DFT results

compound & space group & case & method & remark & result & measured \\
\hline
Li$_{3}$AlHfO$_{5}$ (lithium aluminum hafnium oxide) & Cm & - & DFT (r2SCAN) & - & shear modulus μ 91 GPa; Young's modulus of elasticity 222 GPa & - \\
MgSc$_{7}$In$_{8}$Te$_{16}$ (magnesium scandium indium telluride) & C2/m & - & r2SCAN+rVV10 & - & calculated energy gap 0.0 eV & - \\
Rb$_{2}$Sc$_{6}$Se$_{9}$ (rubidium scandium selenide) & P$\bar{3}$1m & - & DFT (r2SCAN) & - & calculated energy gap 0.0 eV & - \\
Co$_{5}$Al$_{4}$Si (cobalt aluminum silicide) & P4/mmm & - & DFT (r2SCAN) & the magnetic order is undecided & largest atomic magnetic moment 0.73 μ_B; J$_{s}$ 0.18 T; magnitude of the spin polarization at the Fermi level 60 %; ferromagnetic stabilization energy relative to the lowest competing magnetic order 1 meV per magnetic atom & - \\
Hf(BH$_{4}$)$_{2}$F$_{2}$ & Fmm2 & - & r2SCAN+rVV10 & - & formation energy per atom -0.9 eV atom⁻¹ & - \\
PbV$_{2}$O$_{7}$ (lead vanadium oxide) & P2$_{1}$/c & - & r2SCAN+U & - & formation energy per atom -1.9 eV atom⁻¹ & - \\
Cd$_{30}$SnSe$_{21}$S$_{11}$ & Cm & - & hybrid DFT (HSE06) & - & calculated energy gap 1.4 eV & - \\
Ce3CdAlS7 & P63 & (10-10) surface & RPBE & - & C adsorption energy (RPBE) 3.96 eV & - \\
CsRb$_{3}$InHf$_{2}$ZrSbO$_{12}$ & P1 & - & DFT (PBEsol) & - & density 5.86 g/cm³; energy above the lowest-energy combination of other phases 53 meV atom⁻¹ & - \\
HfO2 & P42/nmc & - & DFT (r2SCAN) & - & formation energy per atom -3.8 eV atom⁻¹ & HfO2 (phase not stated): formation enthalpy -1113 kJ/mol (298 K) \\
KCu8Mg2InSi4Te4Se12 & Pm & no spin & DFT (r2SCAN) & - & density 4.99 g/cm³; cohesive energy 3.47 eV atom⁻¹; total density of states (TDOS) at E$_{F}$ 0.008 per eV per atom & - \\
ZrCu2As2 & P-3m1 & - & DFT (r2SCAN) & - & formation energy per atom -0.6 eV atom⁻¹ & - \\
V$_{4}$N$_{5}$ (vanadium nitride) & I4/m & (310)-oriented surface & DFT (r2SCAN) & - & surface energy per unit area 1.1 J/m² & - \\
Nd6O7Se2 & P-3m1 & (01-13) surface & DFT (r2SCAN) & on (01−13), C next to Nd, H to Nd and O & E$_{a}$(CH$_{4}$(g) dissociative adsorption, r2SCAN) 0.48 eV; r²SCAN barrier height ΔE‡ for dissociating adsorbed CH$_{4}$ 0.69 eV; E$_{TS}$(CH$_{4}$ dissociation, r²SCAN) 0.48 eV & - \\
Ir$_{3}$Ge$_{7}$ (iridium germanide) & Im$\bar{3}$m & - & DFT (PBEsol) & - & shear modulus μ 96 GPa; Young's modulus of elasticity 241 GPa & - \\
La$_{2}$NiHfO$_{6}$ (lanthanum nickel hafnium oxide) & P2$_{1}$/c & - & r2SCAN+U+rVV10, without spin-orbit coupling, over all directions & - & effective mass of electrons 16.66 m0 & - \\